First-principles data

Crystal  Case  Theory  Remark  Bond dissociation energy at 0 K [eV]
the gas-phase dissociation CoClBr → CoBr + Cl  -  PBE0-D3(BJ)//ωB97X-D3(BJ)  not checked against measurements  4.19
gas-phase dissociation SiH2(SMe) → SiH(SMe) + H  -  B2GP-PLYP-D3(BJ)//ωB97X-D3(BJ)  not checked against measurements  2.22
gas-phase dissociation AlH3(SMe2) → AlH3 + Me2S  -  PBE0-D3(BJ)//ωB97X-D3(BJ)  not checked against measurements  0.97
cleavage of the HfF$_3$–Cl bond in gas-phase HfF$_3$Cl  -  B2GP-PLYP-D3(BJ)//ωB97X-D3(BJ)  not checked against measurements  5.30
gas-phase dissociation ZnMe(NiPr2) → ZnMe + NiPr2  -  PBE0-D3(BJ)//ωB97X-D3(BJ)  not checked against measurements  2.95
the gas-phase dissociation Si(OH)3(OEt) → Si(OH)2(OEt) + OH  -  B2GP-PLYP-D3(BJ)//ωB97X-D3(BJ)  not checked against measurements  5.82
dissociation of gaseous Co(SiCl$_3$)(CO) into Co(CO) and SiCl$_3$  -  PBE0-D3(BJ)//ωB97X-D3(BJ)  not checked against measurements  3.01
dissociation of gaseous CF$_3$SO$_3$H into CF$_3$SO$_2$ and OH  parent molecule: trifluoromethanesulfonic acid  ωB97M-V//ωB97X-D3(BJ)  not checked against measurements  3.73
gas-phase dissociation GaH2(NMe2) → GaH(NMe2) + H  -  B2GP-PLYP-D3(BJ)//ωB97X-D3(BJ)  not checked against measurements  3.42
gas-phase dissociation SnCl2(NHMe2) → SnCl2 + HNMe2  -  ωB97M-V//ωB97X-D3(BJ)  not checked against measurements  1.16
the gas-phase dissociation ZrCl4(OMe2) → ZrCl4 + Me2O  -  B2GP-PLYP-D3(BJ)//ωB97X-D3(BJ)  not checked against measurements  0.81
cleavage of the AsH(NCO)–H bond in gas-phase AsH$_2$(NCO)  -  ωB97M-V//ωB97X-D3(BJ)  not checked against measurements  2.90
cleavage of the In(NH$_2$)–F bond in gas-phase InF(NH$_2$)  -  r2SCAN-D4//ωB97X-D3(BJ)  not checked against measurements  3.34
the gas-phase dissociation AlH2(SH) → AlH2 + SH  -  r2SCAN-D4//ωB97X-D3(BJ)  not checked against measurements  4.00
the gas-phase dissociation SiF3(dmp) → SiF2(dmp) + F  dmp: 3-dimethylaminopropyl  ωB97M-V//ωB97X-D3(BJ)  not checked against measurements  6.91
cleavage of the TiF$_2$(OH)–F bond in gas-phase TiF$_3$(OH)  -  B2GP-PLYP-D3(BJ)//ωB97X-D3(BJ)  not checked against measurements  5.73